HSEsol run on Ca2AsCl (R-3m) finished: cell volume per atom = 26.0 A^3/atom
r²SCAN run on MnFe3B (Pbcm) finished: calculated density = 7.20 g/cm³, formation energy with respect to competing phases = 102 meV atom⁻¹, atomisation energy per atom = 4.77 eV per atom, total density of states (TDOS) at EF = 0.45 per eV per atom